Crystal & Symmetry & System & Method & Remark & Result \\
\hline
Fe₂Ga₂Se₅ & P3̄m1 & cell parameters taken from Fe₂Ga₂S₅ & BEEF-vdW & - & near-Fermi-level density of states (DOS, window half-width ≈ 0.2 eV) 0.753 states/eV per atom; spin polarisation near the Fermi level -51.08 %; highest spin magnetic moment among all atomic sites 2.765 μB \\
MnInSi & Pnma & - & MACE-MPA-0 (machine-learned potential) & doubtful: it relaxed to a cell whose proportions differ from the given one's by over 8% & formation energy from the elements 0.22 eV/atom \\
SrCaO4 & C2 & - & r²SCAN & - & conduction-band effective mass 1.18 m0 \\
MgHg₅S₂Te₄ & P3m1 & biaxially strained by +1.2% in the (0001) plane & r²SCAN & - & strain perpendicular to the (0001) plane -0.968 % \\
BaAs₃ & C2/m & under uniaxial strain of +1% in the [001] direction & r²SCAN & - & atomic volume 28.2 Å³ per atom \\
CS14 & R-3m & at 3 GPa & r2SCAN+D3(BJ)-ATM & - & calculated minimum direct band gap 2.553 eV \\
Ba3NiRu2Ir3As6 & F222 & - & r²SCAN & - & near-Fermi-level density of states (DOS, window half-width ≈ 0.4 eV) 0.544 states/eV per atom \\
MgPb₃S₂SeTe & I4mm & under uniaxial strain of -0.8% in the [110] direction & MS1 & - & calculated bandgap 0.86 eV \\
K₃In₂Br₅ & I4/mmm & - & GGA-PBEsol & - & atomic volume 34.7 Å³ per atom \\
GeSn₅N₈ & F4̄3m & - & PET-OMAD-S (machine-learned potential) & - & K0 180 GPa \\
Al₃N₂P & Cmc2₁ & - & GGA-PBEsol & - & atomic volume 13.0 Å³ per atom \\
TiCoCuAl & F4̄3m & - & r²SCAN & - & K0 174 GPa \\